crystal & symmetry & case & theory & isomer shift against CaSnO3 or SnO2 (Sn) [mm/s] & quadrupole splitting (Sn) [mm/s] & field gradient Vzz (Sn) [×10²¹ V/m²] & field gradient's asymmetry (Sn) \\
\hline
CeCsS₄Sn & P2₁/m & 119Sn Mössbauer resonance & r2SCAN+rVV10 & 1.24 & 0.49 & -5.31 & 0.82 \\
Ti5Zn2Sn & I4/mmm & 119Sn Mössbauer spectrum & r2SCAN meta-GGA & 1.50 & -0.17 & 2.06 & 0.00 \\
Cu₂LaSbSn & P4/nmm & 119Sn Mössbauer resonance & r2SCAN meta-GGA & 1.92 & 1.57 & -18.9 & 0.00 \\
O₇P₂Sn & P2₁/c & 119Sn Mössbauer resonance & r2SCAN meta-GGA & -0.32 & 0.05 & -0.57 & 0.41 \\
F₄H₆N₂Sn & P2₁/c & 119Sn Mössbauer resonance & r2SCAN+rVV10 & -0.02 & 0.70 & -7.92 & 0.63 \\
Pd4SnAs & Pnma & 119Sn Mössbauer spectrum & r2SCAN meta-GGA & 1.59 & -1.10 & 12.9 & 0.41 \\
AsCoSn & Pmn2₁ & 119Sn Mössbauer resonance & r2SCAN meta-GGA & 2.21 & 1.48 & -17.8 & 0.08 \\
Sc2Co2Sn2C & C2/m & 119Sn Mössbauer spectrum & r2SCAN meta-GGA & 1.86 & 1.18 & -14.2 & 0.12 \\